DFT results

| compound | space group | system | method | remark | result |
|---|---|---|---|---|---|
| monoclinic SrBi$_{2}$O$_{4}$ | C2/m | substitutional Lu on the Sr site, on 1 of 4 sublattice sites | SOGGA | doubtful: it includes the strain energy of another functional's geometry | energy of substitution -0.67 eV |
| hexagonal Ti$_{2}$Sn | P6$_{3}$/mmc | substitutional W on the Sn site, on 1 of 12 sublattice sites | PBEsol | - | N(E) within ~0.4 eV of E$_{F}$ 1.016 states/eV per atom |
| trigonal Ni$_{6}$Cu$_{3}$Sn$_{2}$Sb(10$\bar{1}$0) surface | P$\bar{3}$m1 | 10.8-Å-thick slab | PBEsol | - | N(E) within ~0.2 eV of E$_{F}$ 0.643 states/eV per atom |
| GaB3N3P | P3m1 | (11-20) surface, 5.8 Å film | rev-vdW-DF2 | doubtful: it includes the strain energy of another functional's geometry | surface energy per unit area -0.46 J m⁻² |